compound  symmetry  theory  refractive index for light polarized perpendicular to the c axis  refractive index for light polarized along the c axis
GaAlSeS  P3m1  r2SCAN and r2SCAN+rVV10  2.533  2.200
ZnBeSe2  P-4m2  r²SCAN  2.437  2.458